When Ru4Ge3Si in R3 is calculated with SevenNet-0+D3(BJ) (machine-learned potential), the bulk elastic modulus is 152 GPa.
When RbLiMn3O6 in C2 is calculated with DFT-PBEsol, the net magnetization is 0.5 μ_B/atom.
We ran DFT (LDA) on CaCdBr4 in C2/m (remark: doubtful) and found that its direction-averaged hole mass mh (harmonic mean) is 0.893 m_e.
When Ba2ZrSnO6 in P4/mmm (-1.5% [001] uniaxial strain) is calculated with DFT-PBEsol, the lowest optical phonon frequency at Γ (imaginary shown as negative) is 84.46 1/cm, the relative permittivity εr (electronic contribution, averaged over directions) is 4.749, the polarization-averaged long-wavelength refractive index is 2.179 and the signed birefringence (nε − nω) is 0.005.
We ran rVV10 on GeTe in F-43m and found that its density of states within about 0.2 eV of the Fermi energy is 0.219 states/eV per atom, its mean magnitude of the group velocity on the Fermi surface is 3.596 10⁵ m/s and its ΔE relative to the B1 phase is 254.2 meV/atom.
When a two-dimensional (2D) nanosheet of TlI (+3% in-plane biaxial strain) is calculated with r²SCAN+rVV10, the computed minimum direct band gap is 3.237 eV.
When TaMoC2 in P4/mmm is calculated with PET-OMat-S (machine-learned potential), the Voigt–Reuss–Hill shear modulus is 162.1 GPa, the Young's modulus (Voigt–Reuss–Hill average) is 416.7 GPa, the elastic tensor component C11 is 538.2 GPa, the elastic tensor component C12 is 264.5 GPa, the elastic tensor component C13 is 168.6 GPa and the elastic tensor component C33 is 630.1 GPa.
We ran rSCAN on TaWGe2Si2 in Cm (remark: doubtful: it includes the strain energy of another functional's geometry) and found that its formation energy per atom is -0.2 eV per atom.
Experimentally, unstrained AsI3 (R-3) has a band gap of 2.31 eV (90 K, indirect, optical absorption). We ran PBE+D3(BJ) on rhombohedral AsI3 (constrained to the SbI3 lattice) and found that its computed band gap is 2.1 eV.
When InPS4 in I-4 is calculated with DFT-PBE, the εs is 9.
We ran PBE+D3(BJ) on Sn5S3Se7 in Cm (+2.4% biaxial strain in the (010) plane, other dimensions held) and found that its ⟨dNN⟩ is 2.678 Å, its minimum first-shell coordination distance d_min of Sn is 2.611 Å and its longest Sn–neighbour distance in the first coordination sphere is 2.762 Å.
We ran DFT-PBE on Ba4BiAs in Cmcm (ε_biax = +1.5% in the (100) plane) and found that its mean atomic volume is 43 Å^3/atom.